## SnSiTe3 (P-31m), (10-13) surface
r2SCAN+rVV10 results
work function: 5.04 eV

## Ti2NbC2 (C2/c), (131) surface
r2SCAN meta-GGA results
work function: 3.89 eV

## Fe7Al3 (P4/mmm)
r2SCAN meta-GGA results
bulk modulus: 147 GPa

## Ca7MgV8O16 (C2/m)
r2SCAN meta-GGA results
largest atomic moment: 2.12 μB
magnetisation: 0.00 T
lead of parallel spins over the best other order: -189 meV per magnetic atom

## Ba2ZnO3 (C2/c)
r2SCAN (on a learned potential's structures, which DFT didn't relax again where its forces were small, with any size correction from that potential's own relaxations) results
migration barrier for interstitial Cu along the easiest path: 0.934 eV

## K8Pb3MgCl16 (C2/m)
r2SCAN+rVV10 results
net moment: 0.00 μB per atom

## BiSbSe3 (Pnma), V_Se^{0}
HSE06+D3 results
change of the net moment by a vacancy: 0.00 μB

## Ca4OsN4 (P-1), (-112)-oriented surface
r2SCAN meta-GGA results
work function: 2.67 eV

## Pt2Se3 (R-3m), (0001)-oriented surface
RPBE results
adsorption energy of O by RPBE: 2.44 eV
adsorption energy of CO by RPBE: -0.01 eV
adsorption energy of O less that of CO by RPBE: 2.45 eV

## FeRh6Ga5 (Cmmm)
r2SCAN meta-GGA results
bulk modulus: 215 GPa

## Ba4Ga4SnSe12 (P-421c)
HSE06 hybrid DFT results
calculated least direct gap: 2.43 eV
calculated band gap with spin-orbit coupling: 2.29 eV
experiment: band gap = 2.16 eV (tetragonal)

## Ba2Ca(BO3)2 (C2/m), (001)-oriented surface
r2SCAN meta-GGA results
surface energy: 0.42 J/m²